First-principles data

Si monovacancy on the Si termination of MnP-type IrSi(011), ideal cut, lowest-energy termination
functional: DFT-PBEsol
remark: the same calculation in r2SCAN missed its lab check on pure metals' adatoms; the perfect crystal would probably distort at 0 K; the crystal distorts easily, so it may depend on the cell
migration energy E_m for motion across [100]: 1.57 eV